Within r2SCAN with half a core hole, an O atom (neighbours Ga at 1.83 Å (which has 5 O), Zn at 1.90 Å (4 O), Zn at 1.91 Å (4 O)) in low-density a-InGaZnO4 model with ρ = 5.53 g·cm⁻³ (melt-quench model no. 7, without defects, 1 eV smearing, energy calibration from the experimental ZnO peak position) (remark: not checked against measurements; a learned potential made the glass) is found to have a maximum cross-section σ_max of the 1st of 3 O K-edge absorption peaks of 1.09 Mb, an oxygen K-edge photoabsorption cross section at peak 2 of 3 of 0.99 Mb and a σ_peak (O K-edge XAS, peak 3 of 3) of 0.77 Mb.

(Mg, Ta) co-doped monoclinic ZrO2 (P21/c) with 6.25% Mg and 12.5% Ta on the cation sites (unstressed, disorder represented by a single Zr26Ta4Mg2O64 quasirandom cell) was studied in DFT (LDA) (remark: not checked against measurements), where its total energy difference with respect to the polar Pca2_1 polymorph equals -50.3 meV per formula unit.

The band of the Si-O stretch of OH bonded to Si (mixed with the motion of the slab's own bonds; bend of OH bonded to Si; 7 modes per cell) at the reacting site after the step O-H* + RuCpEt(CO)2 → O-Ru(C5H5)(CO)2* + C2H6 on (101)-oriented alpha-cristobalite SiO2 with 4.9 Q3 Si-OH surface sites per nm² (slab model with a cell area of 1.6 nm²) was studied in DFT-PBEsol (remark: not checked against measurements; the product may have lower forms), where its absolute IR intensity A per cell (E-field perpendicular to the surface) equals 280 km/mol.

Within rev-vdW-DF2, C(ads) on Ti5Si3(0001), Si/Ti-terminated (remark: this method missed its lab check; the program warned about an electronic state; an adsorbed atom has sunk below the surface) is found to have a formation energy referenced to gas-phase CH4 and H2 of -1.43 eV.